Simulation summary

Compound; Space group; System; Theory; Remark; Result
a-Si₃N₄ with 4.3 NH₂/nm² and 4.3 NH/nm²; -; "etch step (*N)2SiF2 + HF(g) + H2O(g) → (*N)SiF3 + *NH + H2O(g) (HF breaking the Si-N back bond, with H2O as the proton's relay; once the site has reacted with 1 HF), Si site with initial bond lengths Si-F 1.59, 1.61 Å and Si-N 1.73, 1.75 Å, breaking the 1.73 Å bond, 1.16 nm² cell"; HSE06-D3(BJ)//r²SCAN+rVV10 with a CCSD(T) cluster correction; "not checked against measurements; a better way to the gas may need less; its edge-sharing tetrahedra may be unusually reactive; one patch of a glass that a learned potential made; one site of one small amorphous model; the surface is metastable, as it has a lower form"; desorption energy E_des of the volatile product 0.50 eV
aluminium; Fm-3m, #225; substitutional Ga on the Al site at the (111) intrinsic stacking fault; r²SCAN (VASP); not checked against measurements; E_seg at the site nearest the fault plane, negative for binding -0.030 eV
bare (111) facet of bixbyite-structured In₂O₃; -; reaction In(CH3COO)2* + CH3COOH(g) → In(CH3COO)3* + H* (on O) at a top In atom (originally bonded to 5 O), surface unit cell of 1.78 nm²; r²SCAN+rVV10; "not checked against measurements; a state may be metastable"; ligand uptake energy (negative = exothermic) -1.64 eV
one H substituting for O in amorphous InGaZnO₄; -; Ga–H–In bridge in charge state +1, Ga–H 1.62 Å, H–In 2.21 Å, min. H···O separation 2.58 Å; r2SCAN meta-GGA; "a learned potential made the glass; this method's wavenumbers just missed their lab check"; "wavenumber of the stiffest harmonic H mode 1650 1/cm; net Bader charge of H -0.42 e"
single Co atom on freestanding pristine monolayer GaSe; -; -; RPBE on r²SCAN+rVV10 geometries; the same calculation in r2SCAN+rVV10 missed its lab check; "E_ads at the most favorable site, referenced to the isolated atom, positive for binding 3.03 eV; transition-state energy relative to the isolated atom, for passage through the sheet -1.61 eV"
atomic fluorine on an amorphous SiO₂ surface with 4.1 OH groups per nm²; -; surface concentration 0.69E14 cm-2; HSE06-D3//r²SCAN+rVV10; "the same calculation in r2SCAN+rVV10 missed its lab check; one small patch, and a learned potential made the glass; the surface is metastable, as it has a lower form; a bond of the surface opens"; "E_ad (negative values indicate attraction to the surface) -1.82 eV; adsorption energy referenced to half a gas-phase F₂ molecule -1.04 eV"
tungsten replacing one host atom in the outermost plane of the palladium (100) surface; -; -; r²SCAN+rVV10 on rescaled rev-vdW-DF2 geometries; the same calculation in rev-vdW-DF2 missed its lab check on pure metals; "substitution energy E_sub (W on the Pd site, elemental solid reference states) -0.29 eV; energy of the impurity at this site relative to the same kind of site 3.9 Å deep (negative means more stable here) 1.14 eV"
the reaction Ni(iPr-dad)2* → Ni(iPr-dad)* + iPr-dad* on Ni/Si-terminated NiSi(111); -; iPr-dad: 1,4-diisopropyl-1,4-diazabutadiene; harmonic transition-state theory on RPBE//rev-vdW-DF2; "the path may rise further; only an estimate, as no saddle converged"; log10 of the probability of reaction per surface impingement from the gas at 300 °C -19.8
surface reaction CH₃NH₂* → CH₃NH* + H* on the Si-terminated MnP-type RhSi(011) surface (axes b < a < c); -; -; RPBE//rev-vdW-DF2; -; "activation barrier relative to the adsorbed reactant 0.88 eV; E_TS relative to the gas-phase reactant 0.06 eV"
an extra O atom in amorphous Ru50Ta50; -; in one cell, at the highest saddle of the easiest endless path, with nearby atoms Ta 2.01, Ta 2.05, Ru 2.11, Ru 2.29 Å away; r2SCAN meta-GGA; a learned potential made the glass; "q_Bader(O) -1.21 e; partial atomic volume Ω_O (rough estimate) 8.5 Å3; largest displacement of any host atom (here Ta) 0.50 Å"
cleavage of CCCCC* into CCCC* and adsorbed carbon on θ-CuAl₂(001) terminated by Al; -; -; harmonic transition-state theory on optB88-vdW//rev-vdW-DF2; "the same calculation in rev-vdW-DF2 missed its lab check on barriers; the surface itself rearranges"; "lg(k_fwd/s⁻¹) at 200 °C -5.4; lg(k_fwd/s⁻¹) at 300 °C -2.2; lg(k_fwd/s⁻¹) at 400 °C 0.0; log10 of the reverse rate coefficient in s⁻¹ per surface site at 300 °C, for unit coverages of the reacting species 1.9"
adsorbed PCl₃ on unpassivated Si(100) with a p(2×2) buckled-dimer reconstruction; -; molecular adsorption, coverage 0.85 nm⁻²; r²SCAN+rVV10; "this method missed its lab check; at best metastable, as a reacted form is lower in r2SCAN+rVV10"; E_ad (negative values indicate attraction to the surface) -1.10 eV
gas-phase reaction GaMe2(StBu) → GaMe2(SH) + Me2C=CH2; -; -; PBE0-D3(BJ); not checked against measurements; "reaction enthalpy ΔH_r at T = 298 K 73.0 kJ mol⁻¹; reaction entropy ΔS_r (298 K, 1 bar) 190 J/(mol K)"
a-InGaZnO (In:Ga:Zn = 5:1:3); -; "Zn atom (bonded to 4 O; 2.47 Å from the defect) at an O vacancy holding two H (charge +2; as one H on metal and a hydroxyl; the missing O was bonded to 3 In and 1 Ga; nearest metals Ga at 1.8 Å, In at 2.3 Å, In at 2.3 Å, In at 2.3 Å and In at 3.5 Å)"; r2SCAN meta-GGA; "such values missed their lab check; a learned potential made the glass"; "zinc-67 quadrupolar coupling C_Q 16.2 MHz; electric field gradient asymmetry parameter 0.72"
HfZrO4; Pc; La on Zr's site, an ordered alloy, in its lowest form at each charge; DD-r²SCAN; not checked against measurements; "minimum eigenvalue of the elastic dipole tensor P(q = -1), electron chemical potential at the VBM (positive for a defect that expands the host) 15.0 eV; intermediate principal value of the force dipole tensor (elastic dipole, positive for dilation of the crystal) in the -1 charge state, E_F at the valence band top 19.0 eV; highest elastic dipole principal value for the defect with charge -1, Fermi level at the top of the valence band (expansion positive) 25.3 eV"
SiO2 on Si(001) (model 3); -; Si dangling bond (backed by three Si, a centre of the Pb family) with B in place of the Si near the interface, 0.9 Å into the Si from interface 1; HSE06 hybrid DFT; "one site in one model; shallow levels aren't counted"; "energetically favored charge state with E_F at the VBM of silicon 0.00 e; stable defect charge at the n-type limit of the Si gap (E_F = E_CBM) -1 e"